PET-OMat-S (machine-learned potential) predicts that ZrPt2Ni [P4/mmm] has a maximum zone-centre phonon frequency ω_max of the modelled cell of 212.2 cm⁻¹.
r²SCAN gives MgLi₂GeSe₂S₂ [C2] a maximum zone-centre phonon frequency ω_max of the modelled cell of 385.2 cm⁻¹ and a formation energy referenced to the I4̄ phases of Li₂MgGeS₄ and Li₂MgGeSe₄ of 4.949 meV per atom.